YMg2Bi2 (space group P-3m1) by r2SCAN+rVV10 -> N(E_F) 0.44 per eV per atom